[r²SCAN+rVV10] polar orthorhombic HfO2 (space group Pca2_1) with 6.25% of the cations replaced by La and 6.25% by V, stress-free, one quasi-random Hf28La2V2O64 cell (remark: not checked against measurements; uncertain, as one strain is very soft): B_VRH = 193 GPa, GH = 88 GPa
[r²SCAN+rVV10] P21/c Hf0.5Zr0.5O2 co-doped with 6.25% Al on the cation sublattice and 3.12% F on the anion sublattice, stress-free, one quasi-random Hf15Zr15Al2O62F2 cell (remark: not checked against measurements): B_VRH = 206 GPa, GH = 89 GPa